1. NaYSeTe (space group R3m, No. 160), lattice parameters set to NaBiSeTe values: mBEEF theoretical smallest direct gap 2.881 eV
2. alpha-vanadium pentoxide (space group Pmmn, No. 59), +3% (100) biaxial strain, out-of-plane dimension fixed: r2SCAN εs 17.5; vs experimental value: unstrained V2O5 (Pmmn): static permittivity 13.8
3. InCl (space group Cmcm): PBEsol (remark: without LO-TO splitting) highest-frequency Γ mode without LO–TO splitting 131 cm⁻¹
4. In2GaP3 (space group I-4m2, No. 119): PET-OMAD-S (machine-learned potential) cell volume per atom 23.6 A^3/atom
5. rutile iridium oxide, [100] axis strained uniaxially by -1%: r2SCAN electronic density of states near the Fermi level (within about 0.2 eV) 0.478 states/eV per atom, strain energy per atom 0.331 meV atom⁻¹, applied uniaxial stress (σ > 0 for tension) -1.014 GPa
6. ordered Ga0.75Al0.25P0.25Sb0.75 (space group Cm, No. 8), under biaxial strain of +1% in the (010) plane: PET-OMat-S (machine-learned potential) strain energy per atom 1.810 meV atom⁻¹, mean in-plane normal stress in the tension-positive convention 1.051 GPa
7. TlCdSbCl6 (space group P312, No. 149): GLLB-SC theoretical smallest direct gap 4.866 eV
8. ordered Sn0.5Ge0.4Si0.1 (space group R3m, No. 160): PBEsol electronic density of states near the Fermi level (within about 0.2 eV) 0.155 states/eV per atom
9. CaAl2P2 (space group R-3m, No. 166): HSE06 theoretical smallest direct gap 2.414 eV, orientationally averaged effective hole mass (harmonic average) 0.235 mₑ
10. Sr3Ca3Pt3AgAu2 (space group C2): SevenNet-0 (machine-learned potential) Hill shear modulus 17.77 GPa, VRH-averaged elastic modulus E 47.64 GPa, highest Γ-point phonon frequency of the simulation cell 161.0 cm⁻¹, energy relative to the composition-weighted average of SrCaPtAu and SrCaPtAg in their Amm2 forms -1.216 meV atom⁻¹, ν_VRH 0.340, isotropic aggregate VP 3.099 km/s
11. AuAg (space group P-6m2, No. 187): WC electronic density of states near the Fermi level (within about 0.2 eV) 0.245 states/eV per atom, ⟨vF⟩ 11.94 10⁵ m/s
12. Y2ScIn2 (space group Immm): r2SCAN electronic density of states near the Fermi level (within about 0.2 eV) 0.970 states/eV per atom, Drude ħω_p (rms average over x, y and z) 2.352 eV, bulk resistivity × MFP, directional mean 24.16 10⁻¹⁶ Ω m²